trigonal BiITe4 in P3m1, trigonal, temperature: 600, bands: hse06, carriers: holes, doping: 19 by AMSET without the carriers' screening of phonons (r2SCAN's bands fitted to HSE06's, with spin-orbit coupling) => mobility of holes at 600 K by AMSET 5 cm²/(V s), mobility of holes at 600 K by AMSET along the second-best axis 6 cm²/(V s), share of polar phonons in the pure crystal's scattering of holes at 600 K 87 %, rate at which polar phonons scatter holes in the pure crystal at 600 K 291.9 per ps, mobility with 10¹⁹ holes per cm³ at 600 K by AMSET 4 cm²/(V s), conductivity with 10¹⁹ holes per cm³ at 600 K by AMSET 9 S/cm
cubic Ca2Sr in Fd-3m, cubic by r2SCAN meta-GGA => energy of formation 0.04 eV per atom
Ag2S in Pn-3m by r2SCAN+rVV10 => net moment 0.00 μB per atom
SmFeO3 in R3c by derived from displacements and Berry phases for the dielectric response (r2SCAN+U) => mean frequency of the polar vibrations 146 cm⁻¹
YAlTe2Cl2 in P2/c by r2SCAN meta-GGA => net moment 0.00 μB per atom
KNaCu6S4 in Cm, (20-1) surface by r2SCAN+rVV10 => surface energy 0.57 J/m²
YTh4N5 in R-3m by r2SCAN, at 300 K with vibrations => volume at 300 K with vibrations by r2SCAN 16.93 Å³ per atom
NaLi5Zn3Se3S3 in P31m by r2SCAN meta-GGA => largest coupling of a longitudinal thickness vibration 11.8 %, largest longitudinal piezoelectric strain coefficient 24.0 pC/N, largest longitudinal piezoelectric stress coefficient 0.77 C/m², largest transverse coefficient e31,f of a clamped film 0.40 C/m², largest longitudinal piezoelectric voltage coefficient 210.2 mV m/N, largest harvesting figure e31,f²/ε 1.5 GPa